Computed values

Within DFT-r2SCAN, Nb4Ni3Pt (space group Fmm2) is found to have a density of states within about 0.4 eV of the Fermi energy of 0.937 states/eV per atom. Within HSE12s, Y_Zn[0] in Y3ZnGa2 (space group P-3m1) (supercell of 36 atoms) is found to have a density of states within about 0.4 eV of the Fermi energy of 0.580 states/eV per atom. Sr_i[0] in Sr3Pd4Sb4 (space group Pmmm) (supercell of 33 atoms) was studied in DFT-PBEsol, where its density of states within about 0.4 eV of the Fermi energy equals 0.331 states/eV per atom. Within DFT-HSE06, Ti2WPd3Ge3 (space group Amm2) is found to have a density of states within about 0.4 eV of the Fermi energy of 0.513 states/eV per atom. Within SOGGA, V_Pd[0] (site 2 of 4) in Pd8AgZn2 (space group C2/m) (supercell of 33 atoms) is found to have a density of states within about 0.4 eV of the Fermi energy of 0.872 states/eV per atom. Within DFT-HSE06, Al_B in W2B (space group I4/mcm) (1-in-8 replacement) is found to have a density of states within about 0.4 eV of the Fermi energy of 0.409 states/eV per atom. Within DFT-PBEsol, Sn_Sb (site 1 of 2) in Ca8BiSb5 (space group I-4) (1-in-10 replacement) is found to have a density of states within about 0.4 eV of the Fermi energy of 0.537 states/eV per atom. Within DFT-r2SCAN, Sb_Al in CsCl-type RhAl (1-in-16 replacement) is found to have a density of states within about 0.4 eV of the Fermi energy of 0.454 states/eV per atom. Tl_Pt[0] (11-fold site) in Pt5TlP (space group P4/mmm) (supercell of 28 atoms) was studied in HISS, where its density of states within about 0.4 eV of the Fermi energy equals 0.244 states/eV per atom. Within AM05, SnSi5C2Ge4 (space group P3m1) is found to have a density of states within about 0.4 eV of the Fermi energy of 0.096 states/eV per atom. Within r²SCAN+SOC, Ir_Ni in Cu3Au-type Ni3Sn (x_Ir = 16.7%) is found to have a density of states within about 0.4 eV of the Fermi energy of 0.894 states/eV per atom. Within r²SCAN+rVV10, V_Ni[0] in Ni3CuAl4 (space group Im-3m) (supercell of 32 atoms) is found to have a density of states within about 0.4 eV of the Fermi energy of 0.338 states/eV per atom. Within DFT-PBEsol, a neutral Si-on-Ge antisite (site 3 of 3) in Co8Ge5Si3 (space group R3) (32-atom cell) is found to have a density of states within about 0.4 eV of the Fermi energy of 0.542 states/eV per atom. Within LDA (VWN), AuCu I is found to have a density of states within about 0.4 eV of the Fermi energy of 0.309 states/eV per atom. Within r²SCAN+SOC, Au_Cu in AgCuNiSn (space group Ama2) (1-in-8 replacement) is found to have a density of states within about 0.4 eV of the Fermi energy of 0.418 states/eV per atom. Within DFT-r2SCAN, Ag_Ni (12-fold site) in TiNi5Si (space group P4/mmm) (1-in-20 replacement) is found to have a density of states within about 0.4 eV of the Fermi energy of 0.520 states/eV per atom. Ge_Si in Hf3Si (space group Pm-3n) (x_Ge = 25%) was studied in DFT-PBEsol, where its density of states within about 0.4 eV of the Fermi energy equals 1.042 states/eV per atom. Within DFT-PBEsol, V_Te[0] in La6BiSb3Te2 (space group P-1) (supercell of 36 atoms) is found to have a density of states within about 0.4 eV of the Fermi energy of 0.471 states/eV per atom. A neutral Ti vacancy in MgZr3Ti2 (space group P4/mmm) (24-atom cell) was studied in MS-B86bl, where its density of states within about 0.4 eV of the Fermi energy equals 1.082 states/eV per atom. V_Ir[0] in Hf2TaIr (space group P4/mmm) (supercell of 32 atoms) was studied in DFT-r2SCAN, where its density of states within about 0.4 eV of the Fermi energy equals 0.826 states/eV per atom. Within DFT-HSE06, H_i[0] in Ta2RuCoSi2 (space group R-3m) (supercell of 24 atoms) is found to have a density of states within about 0.4 eV of the Fermi energy of 0.472 states/eV per atom. Within DFT-r2SCAN, a neutral Ge vacancy (site 2 of 3) in Y2Cu3GaGe4 (space group P-4m2) (30-atom cell) is found to have a density of states within about 0.4 eV of the Fermi energy of 0.238 states/eV per atom. Within DFT-PBEsol, a neutral Y interstitial in Mg3Y3PdCuAl (space group P3) (27-atom cell) is found to have a density of states within about 0.4 eV of the Fermi energy of 0.648 states/eV per atom. A neutral C vacancy in Ti3ZnCN (space group P-3m1) (48-atom cell) was studied in DFT-HSE06, where its density of states within about 0.4 eV of the Fermi energy equals 0.346 states/eV per atom. V_Sr[0] (next to 4 Ba, 6 Ca and 2 Sr) in Ba3Sr3Ca8 (space group P-1) (supercell of 28 atoms) was studied in DFT-HSE06, where its density of states within about 0.4 eV of the Fermi energy equals 1.062 states/eV per atom. Ta_Nb in NbB3 (space group C2/c) (x_Ta = 8.33%) was studied in DFT-HSE06, where its density of states within about 0.4 eV of the Fermi energy equals 0.192 states/eV per atom. Within DFT-HSE06, Bi substituting for As in BaNbNiAs2 (space group I-4m2) (1 in 10) is found to have a density of states within about 0.4 eV of the Fermi energy of 0.500 states/eV per atom. Within rVV10, V_S[0] (site 1 of 4) in TiMo3S4Se4 (space group P3m1) (supercell of 36 atoms) is found to have a density of states within about 0.4 eV of the Fermi energy of 0.259 states/eV per atom. V_W[0] (site 2 of 3) in W5Mo3 (space group P4/mmm) (supercell of 32 atoms) was studied in DFT-PBEsol, where its density of states within about 0.4 eV of the Fermi energy equals 0.594 states/eV per atom. Sc_Ta (next to 2 Mo, 2 Ta and 4 W) in Ta3W3Mo2 (space group Amm2) (1-in-12 replacement) was studied in SOGGA11, where its density of states within about 0.4 eV of the Fermi energy equals 0.664 states/eV per atom. Bi substituting for Sb (4-fold site) in LaCu2Sb2 (space group Cmme) (1 in 12) was studied in DFT-r2SCAN, where its density of states within about 0.4 eV of the Fermi energy equals 0.271 states/eV per atom. ZrTi2TaGe2 (space group P4mm) was studied in TM, where its density of states within about 0.4 eV of the Fermi energy equals 0.702 states/eV per atom.